HfNb3WC5 (space group R3m), -0.5% biaxial strain in the (0001) plane | DFT-PBEsol | cell volume per atom 11.0 Å^3/atom
LaLuAl2O6 (space group P21/c) | DFT-r2SCAN | electron effective mass m* 1.46 m0
Ca2ScNbO6 (space group P4/mmm), at 1.5 GPa | DFT-PBEsol | cell volume per atom 12.6 Å^3/atom
Li3AgC2O6 (space group C2/m), at 12 GPa | TPSS | theoretical energy band gap 2.40 eV